BiSbTe3 (space group R3m), isolated sheet, 3-layer slab; PBE+D3(BJ); calculated bandgap energy 0.34 eV
Ga2AlPAs2 (space group I-4m2), (1 0 0) face, 5.9 Å thick; HSE06@PBE; calculated bandgap energy 0.85 eV
fcc Ir, (1 1 0) face, 16.3 Å thick; optB88-vdW; electronic density of states near the Fermi level (within about 0.2 eV) 1.175 states/eV per atom
ordered Hf0.5Zr0.5N (space group Pmmn), (0 0 1) face, 5.5 Å thick; r²SCAN (remark: doubtful: it includes the strain energy of another functional's geometry); surface energy γ 2.07 J/m²
ordered Mg0.25Cd0.75O (space group Amm2), (0 1 0) face, 4.3 Å thick; PBEsol; E_vac − EF 5.37 eV
TaNbTe8 (space group P422), (100) surface, 19.4 Å film; HSE06; calculated bandgap energy 0.00 eV
Sc2InN3 (space group Immm), (0 1 0) face, 9.1 Å thick; PBEsol; mean nearest-neighbour (NN) spacing 2.214 angstrom; slab thickness d between the centres of the outermost atoms 6.864 angstrom; shortest nearest-neighbor distance 2.161 angstrom
TaSi2C3 (space group P3m1), Sc(Ta) (site 2 of 2), 1 out of 8; PBEsol; electronic density of states near the Fermi level (within about 0.4 eV) 0.176 states/eV per atom
FeCo3PtNi3 (space group P4mm); PBE; net magnetic moment μ 1.31 μB/atom
B2 PdAl (space group Pm-3m); PBE; formation enthalpy -0.86 eV per atom; vs experimental value: PdAl (phase not stated): formation enthalpy -0.95 eV/atom
LaPd2Ge2 (space group I4/mmm); PBE; cell volume per atom 19.8 A^3/atom
TiMoSe2Te2 (space group P3m1), V(Te)^0 (next to 3 Ti), calculated in a cell of 24 atoms; PBE+D3(BJ); electronic density of states near the Fermi level (within about 0.4 eV) 0.339 states/eV per atom
orthorhombic NiSi (space group Pnma), (0 0 1) face, 11.0 Å thick; PBEsol; surface energy γ 2.13 J/m²
AgAl (space group P-6m2), (11-20) face, 8.8 Å thick; PBEsol (remark: doubtful); electronic density of states near the Fermi level (within about 0.2 eV) 0.417 states/eV per atom
Ta2NbSi9C12 (space group P31m); r²SCAN; electronic density of states near the Fermi level (within about 0.4 eV) 0.249 states/eV per atom
TiSe2, Bi substituting for Ti in a sheet, 25% Bi; optB88-vdW (remark: doubtful); electronic density of states near the Fermi level (within about 0.4 eV) 0.366 states/eV per atom
Hf2ZrC3 (space group P-3m1), (10-10) face, 5.7 Å thick; r²SCAN+rVV10; electronic density of states near the Fermi level (within about 0.2 eV) 0.647 states/eV per atom
PbCdSSe (space group R3m), (11-20) face, 8.0 Å thick; r²SCAN; ionization potential (IP) 5.15 eV
Hf6Al2CN (space group C2/m); PBEsol; electronic density of states near the Fermi level (within about 0.2 eV) 0.506 states/eV per atom
In2Ga3Sc3N8 (space group Pm); r²SCAN; cell length a 5.984 angstrom; b lattice parameter 3.408 angstrom; cell parameter along the c axis 10.62 angstrom; ρ_calc 5.255 g/cc; mean nearest-neighbour (NN) spacing 2.016 angstrom; ∠(a, c) of the conventional cell 90.35 degrees
WMoS2Se2 (space group Pm), V(Mo)^0 (site 2 of 2), relative to the pure elements, supercell of 24 atoms; rVV10; defect formation enthalpy ΔHf 4.89 eV
CdO, (001) film, about 12 Å thick; PBEsol; cell length a 3.314 angstrom; mean nearest-neighbour (NN) spacing 2.343 angstrom; thickness between the outermost atoms 9.447 angstrom
B2 HfRu (space group Pm-3m), (110) surface, 9.1 Å film; PBEsol; surface energy γ 2.55 J/m²
tetragonal SrRuO3 (space group I4/mcm); PBE; electronic density of states near the Fermi level (within about 0.4 eV) 0.503 states/eV per atom; spin polarization near EF -27.97 %; maximum local spin moment 1.316 Bohr magnetons; vs experimental value: SrRuO3 (perovskite, Pnma): ordered moment 1.4 μB (for Ru, neutron diffraction)
WSSe (space group R3m), isolated sheet, 2-layer slab; PET-OMAD-S+D3(BJ) (machine-learned potential); cleavage energy Ecl 0.97 J/m²
HfTiTa4Nb2C8 (space group P-1); RPBE (remark: doubtful: it includes the strain energy of another functional's geometry); formation enthalpy -0.73 eV per atom
Zr6CN5 (space group P2/m), neutral Zr vacancy (site 2 of 4), 24-atom cell, from the pure elements; SevenNet-l3i5 (machine-learned potential); defect formation enthalpy ΔHf 3.88 eV
D0a MoNi3; PW91; calculated bandgap energy 0.00 eV
YGaO3 (space group R-3c); PBE; highest zone-center phonon frequency of the computed cell 671.3 cm-1
NbMo2TaS8 (space group P-6m2), H(i)^0, calculated in a cell of 36 atoms; PBE+D3(BJ); electronic density of states near the Fermi level (within about 0.4 eV) 0.282 states/eV per atom
ordered Mg0.5Cd0.5I2 (space group C2/m), isolated sheet, 1L; r²SCAN+D4; electron affinity (EA) 3.84 eV
Fe2Ni2AsP (space group R-3m), (11-20) surface, 3.7 Å film; PW91; E_vac − EF 4.27 eV